{"compound": "tetragonal ScZr2Zn3", "space_group": "P4/mmm", "system": "neutral missing Zn atom (v_Zn) (next to 4 Sc and 4 Zr), 24-atom cell", "method": "r2SCAN meta-GGA", "mean outward shift of the defect site's first shell of neighbours [Å]": -0.057, "largest shift of a host atom [Å]": 0.084}
{"compound": "trigonal Ti3Mo3Ge2Si", "space_group": "P31m", "system": "neutral missing Mo atom (v_Mo), 27-atom cell", "method": "r2SCAN meta-GGA", "remark": "doubtful: the result may have an error that comes from the set-up or the analysis", "mean outward shift of the defect site's first shell of neighbours [Å]": -0.155}
{"compound": "rhombohedral Fe3IrSi4", "space_group": "R3", "system": "neutral antisite Fe on the Ir sublattice (Fe_Ir), 32-atom cell", "method": "GGA-PBEsol", "mean outward shift of the defect site's first shell of neighbours [Å]": -0.055, "largest shift of a host atom [Å]": 0.105}
{"compound": "Y2AuIn8", "space_group": "P4/mmm", "system": "neutral In vacancy (site 1 of 3), 33-atom cell", "method": "r2SCAN meta-GGA", "mean outward shift of the defect site's first shell of neighbours [Å]": -0.037, "largest shift of a host atom [Å]": 0.109}